Calculated properties

Within r2SCAN + T-matrix and Boltzmann transport, interstitial F in 4H-SiC (P63mc) (4H polytype, charge -1, no free-carrier scattering, averaged over directions) (remark: this method missed its lab check on dopants that give free carriers; the defect's scattering is probably a little low) is found to have a lattice thermal conductivity at 300 K for a defect concentration of 1 × 10¹⁷ cm⁻³ of 428 W/m·K, a lattice thermal conductivity at 300 K for a defect concentration of 1 × 10¹⁸ cm⁻³ of 426 W/m·K, a lattice thermal conductivity at 300 K for a defect concentration of 1 × 10¹⁹ cm⁻³ of 404 W/m·K, a κL at 300 K with 1 × 10²⁰ defects/cm³ of 297 W/m·K and a 300 K lattice thermal conductivity at a defect density of 1E21 cm-3 of 137 W/m·K.